{"formula": "gaseous Cr(CO)5(SMe2)⁻", "case": "doublet, in loosely held pieces, anion of: pentacarbonyl(dimethyl sulfide)chromium", "xc": "ωB97X-D3(BJ)", "minimum internuclear distance r_min(Cr–C) [Å]": 1.816, "r(Cr-S) [Å]": 5.026}